DFT results

Ti4SnSe6Te4 (P3m1) / SG4 (remark: doubtful: it includes the strain energy of another functional's geometry) / E_f: -0.79 eV/atom
MgAl2Nb6C3 (Cc) / PBEsol / calculated E_g: 0.00 eV
ZrSnSe2S2 (P-4), external pressure of 4.5 GPa / rSCAN / volume per atom: 25.8 Å^3/atom
UCuP2 (P4/nmm) / OFR2 / N(E) within ~0.2 eV of E_F: 0.902 states/eV per atom / spin polarization near the Fermi level: 72.33 % / largest atomic spin magnetic moment: 2.058 μ_B